Computed values

With r²SCAN+U, we obtain for CrH₂MgO₁₀P₂V (P-1) an electrons per atom (filled shells, P 3p) of 1.0, a band centre from the valence band top (filled shells, P 3p) of -6.73 eV, an electrons per atom (filled shells, O 2p) of 5.1 and a band centre from the valence band top (filled shells, O 2p) of -4.57 eV.
With r²SCAN+rVV10, we obtain for KYTe2 (R-3m) an electrons per atom (filled shells, K 3p) of 6.0, a band centre from the valence band top (filled shells, K 3p) of -13.78 eV, an electrons per atom (filled shells, Y 4d) of 1.8, an electrons per atom (filled shells, Te 5s) of 1.7, a band centre from the valence band top (filled shells, Te 5s) of -10.13 eV and an electrons per atom (filled shells, Te 5p) of 4.9.
With DFT-r2SCAN, we obtain for InSb₂Ti₈ (C2/m) an electrons per atom (filled shells, Sb 5s) of 1.5, a band centre from the Fermi level (filled shells, Sb 5s) of -10.39 eV, an electrons per atom (filled shells, Sb 5p) of 3.8 and a band centre from the Fermi level (filled shells, Sb 5p) of -3.77 eV.
Calculations on AuMn₅Pd₄ (P4/mmm) with DFT-r2SCAN yield an electrons per atom (filled shells, Mn 3d) of 5.4, a band centre from the Fermi level (filled shells, Mn 3d) of -3.83 eV, an electrons per atom (filled shells, Pd 4d) of 9.4, a band centre from the Fermi level (filled shells, Pd 4d) of -3.77 eV, an electrons per atom (filled shells, Au 5d) of 9.7 and a band centre from the Fermi level (filled shells, Au 5d) of -5.27 eV.
With DFT-r2SCAN, we obtain for N₂OTaY (P-1) an electrons per atom (filled shells, Y 4d) of 1.3, a band centre from the valence band top (filled shells, Y 4d) of -3.04 eV, an electrons per atom (filled shells, Ta 5d) of 2.6, a band centre from the valence band top (filled shells, Ta 5d) of -3.76 eV, an electrons per atom (filled shells, O 2p) of 5.0 and a band centre from the valence band top (filled shells, O 2p) of -3.74 eV.
With DFT-r2SCAN, we obtain for Ti7MoN8 (Fm-3m) an electrons per atom (filled shells, Ti 3d) of 2.4, a band centre from the Fermi level (filled shells, Ti 3d) of -4.19 eV, an electrons per atom (filled shells, Mo 4d) of 4.6, a band centre from the Fermi level (filled shells, Mo 4d) of -3.84 eV, an electrons per atom (filled shells, N 2p) of 4.2 and a band centre from the Fermi level (filled shells, N 2p) of -5.70 eV.
Calculations on Cl₅ScTl₂ (Cmcm) with r²SCAN+rVV10 yield an electrons per atom (filled shells, Tl 6s) of 1.9, a band centre from the valence band top (filled shells, Tl 6s) of -3.27 eV, an electrons per atom (filled shells, Tl 6p) of 0.7, an electrons per atom (filled shells, Sc 3d) of 1.5, an electrons per atom (filled shells, Cl 3p) of 5.5 and a band centre from the valence band top (filled shells, Cl 3p) of -2.13 eV.
Calculations on IrLi₄O₆Rh (C2) with DFT-r2SCAN yield an electrons per atom (filled shells, Rh 4d) of 7.2, a band centre from the valence band top (filled shells, Rh 4d) of -3.04 eV, an electrons per atom (filled shells, Ir 5d) of 6.5, a band centre from the valence band top (filled shells, Ir 5d) of -4.31 eV, an electrons per atom (filled shells, O 2p) of 5.0 and a band centre from the valence band top (filled shells, O 2p) of -4.16 eV.
With DFT-r2SCAN, we obtain for GeNSc₃ (Cmcm) an electrons per atom (filled shells, N 2p) of 4.2 and a band centre from the Fermi level (filled shells, N 2p) of -4.15 eV.
With DFT-r2SCAN, we obtain for Ag₂FPd (P4/mmm) an electrons per atom (filled shells, Pd 4d) of 9.5, a band centre from the Fermi level (filled shells, Pd 4d) of -1.88 eV, an electrons per atom (filled shells, Ag 4d) of 9.9, a band centre from the Fermi level (filled shells, Ag 4d) of -3.53 eV, an electrons per atom (filled shells, F 2p) of 5.7 and a band centre from the Fermi level (filled shells, F 2p) of -4.54 eV.
With r²SCAN+U, we obtain for Ba2Cu2IrO6 (C2/m) an electrons per atom (filled shells, O 2p) of 5.1 and a band centre from the valence band top (filled shells, O 2p) of -3.62 eV.
Calculations on Ga₂PtRhSr (I-4m2) with DFT-r2SCAN yield an electrons per atom (filled shells, Rh 4d) of 8.5, a band centre from the Fermi level (filled shells, Rh 4d) of -2.37 eV, an electrons per atom (filled shells, Pt 5d) of 9.0, a band centre from the Fermi level (filled shells, Pt 5d) of -3.63 eV, an electrons per atom (filled shells, Ga 4s) of 1.3 and a band centre from the Fermi level (filled shells, Ga 4s) of -6.72 eV.
Calculations on CaYNi2Ge4 (Amm2) with DFT-r2SCAN yield an electrons per atom (filled shells, Ge 4p) of 3.1 and a band centre from the Fermi level (filled shells, Ge 4p) of -3.43 eV.
With r²SCAN+rVV10, we obtain for A7 phosphorus an electrons per atom (filled shells, P 3p) of 3.3 and a band centre from the Fermi level (filled shells, P 3p) of -5.78 eV.
Calculations on RbCH₄ (Pnma) with r²SCAN+rVV10 yield an electrons per atom (filled shells, Rb 4p) of 6.0, a band centre from the Fermi level (filled shells, Rb 4p) of -13.76 eV, an electrons per atom (filled shells, C 2p) of 3.6, a band centre from the Fermi level (filled shells, C 2p) of -8.16 eV, an electrons per atom (filled shells, H 1s) of 0.6 and a band centre from the Fermi level (filled shells, H 1s) of -8.15 eV.
Calculations on hexagonal gallium(III) sulfide with DFT-r2SCAN yield an electrons per atom (filled shells, Ga 4s) of 1.0, a band centre from the valence band top (filled shells, Ga 4s) of -7.78 eV, an electrons per atom (filled shells, Ga 4p) of 1.6, an electrons per atom (filled shells, S 3p) of 4.6 and a band centre from the valence band top (filled shells, S 3p) of -2.80 eV.